Mn4Co3 (R-3)
functional: r²SCAN
volume: 11.9 Å³/atom

NbW4 (R-3m)
functional: r2SCAN+rVV10
shear modulus: 135.8 GPa
Young's modulus: 353 GPa